{"compound": "Hf₄MgS₈", "space_group": "C2/m", "system": "neutral point defect Vac_Hf (site 1 of 2), 26 atoms per supercell, pure elements as reference", "method": "HSE06 hybrid DFT", "remark": "doubtful: it includes the strain energy of another functional's geometry", "ΔE_f [eV]": 2.97}
{"compound": "Fe₂NbTi₃", "space_group": "P4/mmm", "method": "MACE-MPA-0 (machine-learned potential)", "frequency of the lowest Γ-point optical mode (negative values denote imaginary frequencies) [cm⁻¹]": 100.4}
{"compound": "CaY3", "space_group": "P-6m2", "method": "PET-OMat-S (machine-learned potential)", "formation energy [eV/atom]": 0.05}
{"compound": "CoCdC₂O₆", "space_group": "R3̄", "system": "neutral point defect Fᵢ, 40 atoms per supercell, pure elements as reference", "method": "r2SCAN meta-GGA", "remark": "doubtful", "ΔE_f [eV]": -0.22}
{"compound": "BaMgAsH", "space_group": "P4/nmm", "method": "DFT-LDA", "m_e* [m_e]": 0.59}
{"compound": "Sn₂TiS₂Se₄", "space_group": "C2/m", "system": "sheet, layer number N = 1", "method": "HISS", "calculated minimum vertical band gap [eV]": 1.539}
{"compound": "moganite (SiO2)", "space_group": "C2/c", "system": "Br substituting for O (site 1 of 3), 1 in 24", "method": "HLE16", "calculated energy gap between occupied and unoccupied states [eV]": 3.679}
{"compound": "Al₃YC₃", "space_group": "P6₃/mmc", "system": "point defect Cd_Al (3-fold site), on 1 of 24 sublattice sites", "method": "PET-OMAD-S (machine-learned potential)", "substitution energy [eV]": 3.58}
{"compound": "CuSc₃O", "space_group": "Cmcm", "system": "(110) surface, 6.3 Å slab", "method": "r2SCAN meta-GGA", "mean density of states in a window of roughly ±0.2 eV centred on E_F [states/eV per atom]": 0.811}
{"compound": "SnSi7C8", "space_group": "Fmm2", "system": "P substituting for C (site 2 of 4), 6.25% P", "method": "PBEsol+D3(BJ)", "calculated widest gap in the density of states around E_F [eV]": 0.847, "calculated energy gap between occupied and unoccupied states [eV]": 0.000}
{"compound": "YNiAu", "space_group": "P21/c", "system": "(001) surface, 3.4 Å film", "method": "r2SCAN meta-GGA", "work function [eV]": 3.51}
{"compound": "dicalcium nitride hydride", "space_group": "Fd3̄m", "system": "(001) surface, 12.5 Å slab", "method": "TASK", "valence band maximum below the vacuum level [eV]": 2.58}